HSE06+SOC predicts that free carriers (electrons) in Li₅AlS₄ (lithium aluminum sulfide) [P2₁/m] has a thermopower at 600 K for a doping level of 1e+18 cm⁻³ of -567 μV/K, a thermopower at 600 K for a doping level of 1e+19 cm⁻³ of -372 μV/K, a thermopower at 600 K for a doping level of 1e+20 cm⁻³ of -200 μV/K and a thermopower at 600 K for a doping level of 1e+21 cm⁻³ of -71 μV/K.
HSE06+SOC gives p-type carriers in Sr₃Li₄Si₂N₆ [C2/m] a thermopower at 600 K for a doping level of 1e+18 cm⁻³ of 654 μV/K, a thermopower at 600 K for a doping level of 1e+19 cm⁻³ of 456 μV/K, a thermopower at 600 K for a doping level of 1e+20 cm⁻³ of 260 μV/K and a thermopower at 600 K for a doping level of 1e+21 cm⁻³ of 88 μV/K.
r2SCAN+SOC gives electrons in SiSe [Cmc21] (remark: The undoped crystal's own electrons and holes change the coefficient by 10 μV/K or more up to 10¹⁸ per cm³ at 600 K and up to 10¹⁹ at 900 K, and the second set's often at heavier doping and lower temperature too. Those values hang on the gap, and on giving electrons and holes the same relaxation time. r2SCAN usually makes a gap too narrow. HSE06 gives these bands a gap of 1.01 eV) a thermopower at 600 K for a doping level of 1e+18 cm⁻³ of -518 μV/K, a thermopower at 600 K for a doping level of 1e+19 cm⁻³ of -346 μV/K, a thermopower at 600 K for a doping level of 1e+20 cm⁻³ of -169 μV/K and a thermopower at 600 K for a doping level of 1e+21 cm⁻³ of -56 μV/K.
HSE06+SOC gives free carriers (electrons) in SrZnC₂N₄ [Cmcm] a thermopower at 600 K for a doping level of 1e+18 cm⁻³ of -597 μV/K, a thermopower at 600 K for a doping level of 1e+19 cm⁻³ of -399 μV/K, a thermopower at 600 K for a doping level of 1e+20 cm⁻³ of -206 μV/K and a thermopower at 600 K for a doping level of 1e+21 cm⁻³ of -64 μV/K.